DFT results

With PBEsol, we obtain for Rh(Mo) in D019 MoCo3 [P63/mmc] (1 in every 6 substituted) a substitution energy E_sub of 1.16 eV.